Simulation summary

Q: What does r²SCAN give for YScSe2O6F2 [Pm]?
A: The average of the 7 shortest interatomic distances from the Y site is 2.251 Å.